DFT results

compound; symmetry; functional; mass density [g/cm³]; formation energy with respect to competing phases [meV per atom]; cohesion energy [eV per atom]
K3YF6; P21/c; r2SCAN meta-GGA; 2.88; 22; 4.77